ωB97M-V/SMD//B3LYP-D4 predicts that aqueous acid attack by H3O⁺ on cluster-modeled Sc2O3 (Sc(OH)2(H2O)-OSc(OH)2(H2O)) with hydrolytic Sc-O bond rupture (hydrolysis in 1 M etchant with 3 extra explicit solvent waters) (remark: this method missed its lab check; includes the metal's uptake of water; the metal may hold too few waters; forms with a further bridge, which can be much lower, were left out) has a ΔG(separated reactants → reactant complex) at 25 °C of -117.8 kJ mol⁻¹, a ΔG‡ (Sc–O cleavage, 25 °C, vs. separated reactants) of -53.3 kJ mol⁻¹ and a ΔGPC relative to isolated reactants (T = 25 °C) of -60.2 kJ mol⁻¹.

LC-ωPBE-D3(BJ)/SMD//B3LYP-D4 gives the aqueous cleavage of the Si-Si bond of SiH(OSiH3)(SiH3)-SiH3 (a cluster model of silicon's native oxide) by HF (associative pathway, 3 additional explicit waters, etchant concentration 1 mol/L) (remark: this method missed its lab check) a ΔG(separated reactants → reactant complex) at 25 °C of 31.2 kJ mol⁻¹, a ΔG‡(TS1) relative to separated reactants (Si–F formation + 2 H transfers, 25 °C) of 52.2 kJ mol⁻¹, a ΔG(INT) vs. separated reactants (adduct, 25 °C) of 44.2 kJ mol⁻¹, a G(TS2) − G(separated reactants) for Si–Si breaking with 2 H transfers at 25 °C of 100.1 kJ mol⁻¹ and a ΔGPC relative to isolated reactants (T = 25 °C) of -66.9 kJ mol⁻¹.